DFT results

## Lu8Bi7TeO32 (C2)
HSE06 results
energy of formation: -1.99 eV per atom